DFT results

When Fdd2 Ba3P4(110) on C2/m GaTe(20-1) is calculated with r2SCAN+rVV10, the work of separation is 0.31 J/m², the shortest distance across is 3.52 Å and the interface dipole is -0.60 eV. We ran r2SCAN+rVV10 with HSE06 band edges on F-43m AlAs(110) on P21/c LaTaO4(100) and found that its valence offset (film less substrate) is 3.72 eV and its conduction offset (film less substrate) is 0.70 eV. We ran DFT-r2SCAN on GaN covered by amorphous Ta0.6Ti0.4O1.67N0.42 (remark: a learned potential made the glass) and found that its insulator density is 6.099 g/cm³ and its insulator's optical permittivity is 4.969. When TiSi(210) [Pnma] on top of ZnO(10-10) [P63mc] is calculated with r2SCAN+rVV10, the shortest distance across is 1.77 Å and the interface dipole is -0.05 eV.